| compound | space group | case | functional | atomic volume [Å^3/atom] |
|---|---|---|---|---|
| Eu2Ir4AlSi4 | Cmcm | - | PBE+U | 18.8 |
| tetragonal Ge3LaRh | No. 107 | - | r2SCAN meta-GGA | 19.9 |
| tetragonal AlCo6Nb | No. 123 | - | DFT-LDA | 10.8 |
| tetragonal BrCsI2Sn | No. 123 | biaxially strained by +2.4% in the (001) plane | DFT-LDA | 43.4 |